H2P2ZrO6 (space group P-3) / SevenNet-0+D3(BJ) (machine-learned potential) / energy of formation: -2.18 eV/atom
monoclinic SnSi2Ge2 (space group Cm, monoclinic) / PBEsol / energy of formation: 0.07 eV/atom
rhombohedral Cs2Na2HgAs2 (space group R-3m, rhombohedral) / PBEsol+SOC / energy of formation: -0.38 eV/atom
trigonal SrBaPCl (space group P3m1, trigonal) / PET-OMAD-S+D3(BJ) (machine-learned potential) / energy of formation: -1.67 eV/atom
monoclinic Hg2MgZn3S4Se2 (space group Pm, monoclinic) / MACE-MPA-0+D3(BJ) (machine-learned potential) / energy of formation: -0.67 eV/atom
RbNaH2Cl4 (space group I422) / r2SCAN / energy of formation: -1.34 eV/atom
monoclinic VW2CN2 (space group C2, monoclinic) / r2SCAN+D3(BJ)-ATM / energy of formation: -0.66 eV/atom
rhombohedral La2PtAu (space group R-3m, rhombohedral) / r2SCAN+SOC / energy of formation: -1.03 eV/atom
monoclinic SrGe2Cl6 (space group C2/m, monoclinic) / HSE06 (remark: doubtful: it includes the strain energy of another functional's geometry) / energy of formation: -1.33 eV/atom
rhombohedral ZnHfN2 (space group R-3m, rhombohedral) / PET-OMat-S (machine-learned potential) / energy of formation: -0.98 eV/atom
Li2CrO2 (space group P-3m1) / HSE06 (remark: not the ground state) / energy of formation: -1.70 eV/atom
rhombohedral Sc3In3GaN7 (space group R3m, rhombohedral) / r2SCAN+D3(BJ)-ATM (remark: doubtful: it includes the strain energy of another functional's geometry) / energy of formation: -0.96 eV/atom